Simulation summary

When tetragonal Sc<sub>2</sub>PdSi<sub>2</sub> (P4/mbm) is calculated with PET-OMAD-S (machine-learned potential), the ΔE<sub>f</sub> is -1.03 eV per atom. When Li4HgP2 (R-3m) is calculated with GW (G0W0 from r²SCAN), the calculated band-gap energy is 1.39 eV. When monoclinic La<sub>6</sub>N<sub>4</sub>TeS (C2/m) is calculated with DFT-LDA, the V/N is 21.0 Å^3/atom. When tetragonal Ca<sub>2</sub>NiAuN (P4/mmm) is calculated with GGA-PBEsol, the Voigt–Reuss–Hill shear modulus is 46.25 GPa, the VRH-averaged elastic modulus E is 117.7 GPa, the C11 is 144.0 GPa, the C12 is 29.24 GPa, the C13 is 49.85 GPa and the C33 is 274.3 GPa.